First-principles data

Calculations on an O atom (neighbours Ga at 1.87 Å (which has 4 O), Zn at 2.02 Å (5 O), Zn at 2.04 Å (4 O)) in amorphous In-Ga-Zn oxide (In:Ga:Zn = 1:3:2) (defect-free, quenched sample 7, 1 eV broadening, energy scale calibrated to ZnO's measured peak) with LAK with a full core hole on r²SCAN geometries (remark: such values missed their lab check; a learned potential made the glass) yield a position of the 5th of 6 absorption peaks at the O K edge of 544.3 eV and a position of the 6th of 6 absorption peaks at the O K edge of 547.0 eV.
Calculations on an O atom (neighbours Zn at 1.85 Å (which has 3 O), Zn at 1.94 Å (4 O), Zn at 1.95 Å (4 O)) in amorphous Ga-Zn oxide (Ga:Zn = 1:5) (defect-free, quenched sample 1, 1 eV broadening, energy scale calibrated to ZnO's measured peak) with LAK with a full core hole on r²SCAN geometries (remark: such values missed their lab check; a learned potential made the glass) yield a position of the 5th of 5 absorption peaks at the O K edge of 547.0 eV.
With r²SCAN with a full core hole, we obtain for an O atom (neighbours Ga at 1.87 Å (which has 3 O), Ga at 1.88 Å (5 O), Ga at 1.98 Å (5 O); 3.06 Å from the defect) at an O vacancy (charge 0; the missing O was bonded to 3 Ga; nearest metals Ga at 1.4 Å, Ga at 1.6 Å, Ga at 2.0 Å, Zn at 3.4 Å and Ga at 3.5 Å) in a-GaZnO (Ga:Zn = 2:1) (spectral broadening 1 eV, measured ZnO peak used as the energy calibration standard) (remark: such values missed their lab check; a learned potential made the glass) a position of the 5th of 5 absorption peaks at the O K edge of 546.5 eV.
Calculations on an O atom (neighbours Zn at 1.91 Å (which has 4 O), Zn at 1.97 Å (4 O), In at 2.02 Å (6 O)) in a-InGaZnO4 (cooling rate 3 K/ps) (1 eV broadening applied, energies calibrated with the experimental ZnO peak, for defect-free quenched realization 2 after reorganising to a lower-energy structure) with r²SCAN with a full core hole (remark: such values missed their lab check; a learned potential made the glass) yield a position of the 5th of 5 absorption peaks at the O K edge of 546.9 eV.